- α-cristobalite SiO2(101) with 4.9 Si-CH3 per nm² and adsorbed O2, coverage 0.61 per nm², reacted: CH3O2 (with CH3 from the surface, on Si): ωB97M-V//r2SCAN+rVV10 (remark: not checked against measurements; other products may be lower) reactive adsorption energy relative to the gas-phase molecule (negative = exothermic) -1.81 eV
- Si(100)-(2×1) with one Cl on each dimer atom and adsorbed CF2, coverage 0.85 per nm², reacted: its C on 2 Si, inserted into a surface bond, and in the surface 1 Si-Si bond opened: rev-vdW-DF2//r2SCAN+rVV10 (remark: not checked against measurements; other products may be lower) reactive adsorption energy relative to the gas-phase molecule (negative = exothermic) -2.06 eV